Calculated properties

formula & system & theory & remark & distance of closest approach at 1000 eV [Å] & distance of closest approach at 3000 eV [Å] \\
\hline
isolated neutral Ne–V atom pair & lowest-energy electronic solution found, head-on encounter, energy as E$_{CM}$ & scalar-relativistic Hartree-Fock & not checked against measurements & 0.401 & 0.2475 \\